{"formula": "O vacancy near the amorphous Y2O3/amorphous SiO2 interface", "case": "0.7 Å into the amorphous Y2O3 from interface 1, total charge 0, reaction: the O vacancy + H2 → 2 H on its cations", "xc": "r²SCAN+rVV10", "remark": "one path at one site in one model; the H2 is bound to the site; the start is hardly a minimum; not checked against measurements", "IS energy referenced to the separated reactants, neutral site and gas-phase H2 [eV]": 0.69}
{"formula": "an O vacancy near the interface of orthorhombic Hf0.5Zr0.5O2(100) on amorphous Al2O3", "case": "2.1 Å into the orthorhombic Hf0.5Zr0.5O2 from interface 1, total charge 0, reaction: among the atoms of the O vacancy + H2, a step that breaks Zr-H, Hf-H and Al-O and forms Zr-H, Hf-O and O-H", "xc": "r2SCAN meta-GGA", "remark": "one path at one site in one model; not checked against measurements", "IS energy referenced to the separated reactants, neutral site and gas-phase H2 [eV]": -0.88}
{"formula": "a regular Al-O bond near the interface of amorphous Al2O3 on SnO(001)", "case": "0.4 Å into the amorphous Al2O3 from interface 1, total charge 0, reaction: Al-O + H2 → Al-H + H-O", "xc": "r²SCAN+rVV10", "remark": "one path at one site in one model; an end point may not be fully relaxed; may include a change elsewhere in the stack; not checked against measurements", "IS energy referenced to the separated reactants, neutral site and gas-phase H2 [eV]": 0.90, "energy of the transition state with respect to the neutral site plus free H2 [eV]": 1.21}